| compound | case | method | remark | ΔE_seg (reference: solute at its most stable site in bulk Ru, negative = favourable) [eV] |
|---|---|---|---|---|
| hcp Ru asymmetric 70° GB (10 -6 -4 1)/(8 -6 -2 -9) with interstitial C | site ranked 19 of 94 from the most stable by a learned potential, 0.99 solute atoms per nm² | r2SCAN | not checked against measurements | -1.23 |